First-principles data

According to HSE06-D3(BJ)//r2SCAN+rVV10 with a ωB97M-V cluster correction, the reaction O-Sn(tBu)(NMe2)2* + NH3 → O-Sn(tBu)(NH2)(NMe2)* + HNMe2 (co-reactant's ligand exchange; following O-H* + Sn(tBu)(NMe2)3 → O-Sn(tBu)(NMe2)2* + HNMe2; the grafted Sn is bonded to one O of the surface) on OH-terminated α-cristobalite SiO₂(101) with 4.9 OH nm⁻² as single silanols (calculated in a cell of 1.63 square nanometers) (remark: not checked against measurements) has a reactant adsorption energy (negative if bound) of -0.67 eV, an energy of the separated products relative to the separated reactants of -0.02 eV, an energy of the adsorbed products relative to the separated reactants, prior to desorption of -0.42 eV and an energy change on desorption of the product molecule (adsorbed → gas) of 0.40 eV.